Compound	Symmetry	Case	Theory	Remark	Density of states within about 0.2 eV of the Fermi level [states/eV per atom]
Mg3YZn3	P63/m	(0001) surface, 9.1 Å film	PBEsol	doubtful	0.719